(101)-oriented alpha-cristobalite SiO$_2$ with 4.9 Q3 Si-OH surface sites per nm², gain peak (mostly the O-H stretch of hydrogen-bonded OH bonded to Si) in the infrared difference spectrum (after less before, reacting groups only, field normal to the surface, 20 cm-1 line width) of the step Hf-O-H* + SiH(NMe2)3 → Hf-O-SiH(NMe2)2* + HNMe2 (earlier: HfCl4 binds at O-H and loses Cl as HCl, then H2O replaces the grafted group's Cl with OH, releasing HCl (three times)), 1.6 nm² cell by r²SCAN+rVV10 (remark: such values missed their lab check in r2SCAN+rVV10; the product may have lower forms) => vibrational frequency in the harmonic approximation 3211 cm-1